Calculated properties

electron-induced dipolar dissociation of gaseous GeHFCl into H⁻ and GeFCl⁺; ωB97M-V//ωB97X-D3(BJ) (remark: not checked against measurements); 0 K thermochemical limit for the reaction 11.05 eV
the gas-phase ion-pair formation e⁻ + GaClI → GaCl⁺ + I⁻ + e⁻; r2SCAN-D4//ωB97X-D3(BJ) (remark: not checked against measurements); 0 K thermochemical limit for the reaction 7.95 eV
gas-phase dissociative ionization e⁻ + nBu → C2H5 + C2H4⁺ + 2 e⁻, parent molecule: butyl radical; B2GP-PLYP-D3(BJ)//ωB97X-D3(BJ) (remark: not checked against measurements); 0 K thermochemical limit for the reaction 11.18 eV
the gas-phase dissociative electron attachment e⁻ + YFCl2 → YFCl⁻ + Cl; ωB97M-V//ωB97X-D3(BJ) (remark: not checked against measurements); 0 K thermochemical limit for the reaction 4.00 eV
SiH(C2H4)⁻ formation by electron attachment to gas-phase SiH2(C2H4) with loss of a neutral hydrogen atom; r2SCAN-D4//ωB97X-D3(BJ) (remark: not checked against measurements); 0 K thermochemical limit for the reaction 2.19 eV
dissociative electron attachment to gas-phase TeOCl2 yielding Cl⁻ and TeOCl; CCSD(T)//ωB97X-D3(BJ) (remark: not checked against measurements); 0 K thermochemical limit for the reaction -0.88 eV
gas-phase dissociative ionization e⁻ + NbO(OMe) → Nb(OMe)⁺ + O + 2 e⁻; CCSD(T)//ωB97X-D3(BJ) (remark: not checked against measurements; some of this molecule's thresholds have a large triples correction); 0 K thermochemical limit for the reaction 13.70 eV
the gas-phase dissociative ionization e⁻ + SnMeBr2 → SnMeBr⁺ + Br + 2 e⁻; r2SCAN-D4//ωB97X-D3(BJ) (remark: not checked against measurements); 0 K thermochemical limit for the reaction 10.49 eV
dissociative electron attachment to gas-phase TiCl2Br yielding Cl⁻ and TiClBr; B2GP-PLYP-D3(BJ)//ωB97X-D3(BJ) (remark: not checked against measurements); 0 K thermochemical limit for the reaction 0.94 eV
gas-phase dissociative ionization e⁻ + ReO2(OMe) → ReO2 + OCH3⁺ (rearranged) + 2 e⁻; B2GP-PLYP-D3(BJ)//ωB97X-D3(BJ) (remark: not checked against measurements); 0 K thermochemical limit for the reaction 12.22 eV
gas-phase dissociative ionization e⁻ + SiMe2(NHMe) → SiMe2⁺ + NHMe + 2 e⁻; ωB97M-V//ωB97X-D3(BJ) (remark: not checked against measurements); 0 K thermochemical limit for the reaction 10.77 eV
gas-phase dissociative electron attachment e⁻ + Si(NsBu2) → Si + NsBu2⁻; B2GP-PLYP-D3(BJ)//ωB97X-D3(BJ) (remark: not checked against measurements); 0 K thermochemical limit for the reaction 2.99 eV
gas-phase dissociative electron attachment e⁻ + thd → (CH3)3CCCHC(O)C(CH3)3⁻ + O, parent molecule: the neutral radical of the 2,2,6,6-tetramethyl-3,5-heptanedionato ligand; ωB97M-V//ωB97X-D3(BJ) (remark: not checked against measurements); 0 K thermochemical limit for the reaction 3.86 eV
gas-phase dissociative ionization e⁻ + ZnMe(CH2Ph) → ZnMe + CH2Ph⁺ + 2 e⁻; B2GP-PLYP-D3(BJ)//ωB97X-D3(BJ) (remark: not checked against measurements); 0 K thermochemical limit for the reaction 9.73 eV
gas-phase dipolar dissociation e⁻ + Cu(PH3) → PH3⁺ + Cu⁻ + e⁻; CCSD(T)//ωB97X-D3(BJ) (remark: not checked against measurements); 0 K thermochemical limit for the reaction 9.06 eV
the gas-phase ion-pair formation e⁻ + MoO2(NMe2) → MoO2⁻ + NMe2⁺ + e⁻; CCSD(T)//ωB97X-D3(BJ) (remark: not checked against measurements; some of this molecule's thresholds have a large triples correction; a ground state's spin is unsure; the ion is taken intact, though it has a lower isomer); 0 K thermochemical limit for the reaction 10.90 eV
electron-induced dipolar dissociation of gaseous BH2 into H⁻ and BH⁺; PBE0-D3(BJ)//ωB97X-D3(BJ) (remark: not checked against measurements); 0 K thermochemical limit for the reaction 12.67 eV
the gas-phase dissociative ionization e⁻ + RhMe(CO)4 → Rh(CO)4⁺ + CH3 + 2 e⁻; r2SCAN-D4//ωB97X-D3(BJ) (remark: not checked against measurements); 0 K thermochemical limit for the reaction 8.81 eV
gas-phase dissociative ionization e⁻ + SiF3(Me-amd) → SiF3 + Me-amd⁺ (rearranged) + 2 e⁻, Me-amd: N,N'-dimethylacetamidinato; PBE0-D3(BJ)//ωB97X-D3(BJ) (remark: not checked against measurements); 0 K thermochemical limit for the reaction 12.77 eV
the gas-phase dissociative ionization e⁻ + TeMe(SiH3) → TeMe⁺ + SiH3 + 2 e⁻; CCSD(T)//ωB97X-D3(BJ) (remark: not checked against measurements); 0 K thermochemical limit for the reaction 10.89 eV
gas-phase ion-pair process e⁻ + Fe(NO)2 → Fe(NO)⁺ + NO⁻ + e⁻; CCSD(T)//ωB97X-D3(BJ) (remark: not checked against measurements); 0 K thermochemical limit for the reaction 9.27 eV
the gas-phase dissociative electron attachment e⁻ + BF → B + F⁻; PBE0-D3(BJ)//ωB97X-D3(BJ) (remark: not checked against measurements); 0 K thermochemical limit for the reaction 4.45 eV
RuH⁻ formation by electron attachment to gas-phase Ru(O)H with loss of a neutral oxygen atom; B2GP-PLYP-D3(BJ)//ωB97X-D3(BJ) (remark: not checked against measurements); 0 K thermochemical limit for the reaction 4.60 eV
dissociative electron capture by gaseous Fe(CO)5 to form the Fe(CO)4⁻ anion and neutral CO; PBE0-D3(BJ)//ωB97X-D3(BJ) (remark: not checked against measurements; the double hybrid and the other functionals disagree); 0 K thermochemical limit for the reaction -0.60 eV
the gas-phase dissociative ionization e⁻ + InCpCl2 → InCpCl⁺ (rearranged) + Cl + 2 e⁻; r2SCAN-D4//ωB97X-D3(BJ) (remark: not checked against measurements); 0 K thermochemical limit for the reaction 10.71 eV
gas-phase dissociative ionization e⁻ + ZnEt2(NHMe2) → ZnEt(NHMe2) + C2H5⁺ + 2 e⁻; r2SCAN-D4//ωB97X-D3(BJ) (remark: not checked against measurements); 0 K thermochemical limit for the reaction 10.93 eV
AsH(NCO)⁻ formation by electron attachment to gas-phase AsH2(NCO) with loss of a neutral hydrogen atom; r2SCAN-D4//ωB97X-D3(BJ) (remark: not checked against measurements); 0 K thermochemical limit for the reaction 1.30 eV
gas-phase ion-pair formation e⁻ + SnH2Et → SnH2⁻ + C2H5⁺ + e⁻; ωB97M-V//ωB97X-D3(BJ) (remark: not checked against measurements); 0 K thermochemical limit for the reaction 8.40 eV
electron-induced loss of a singly charged fluorine cation from gas-phase C2F3I leaving neutral CF2CI and 2 free electrons, parent molecule: trifluoroiodoethylene; PBE0-D3(BJ)//ωB97X-D3(BJ); 0 K thermochemical limit for the reaction 22.24 eV
the gas-phase ion-pair formation e⁻ + SiMeI3 → SiI3⁻ + CH3⁺ + e⁻; CCSD(T)//ωB97X-D3(BJ) (remark: not checked against measurements); 0 K thermochemical limit for the reaction 10.17 eV
electron-induced dipolar dissociation of gaseous SiClBr into Br⁻ and SiCl⁺; B2GP-PLYP-D3(BJ)//ωB97X-D3(BJ) (remark: not checked against measurements); 0 K thermochemical limit for the reaction 7.74 eV
the gas-phase dissociative ionization e⁻ + Ru(CO)4(CNMe) → Ru(CO)3(CNMe)⁺ + CO + 2 e⁻, CNMe: methyl isocyanide; B2GP-PLYP-D3(BJ)//ωB97X-D3(BJ) (remark: not checked against measurements); 0 K thermochemical limit for the reaction 8.42 eV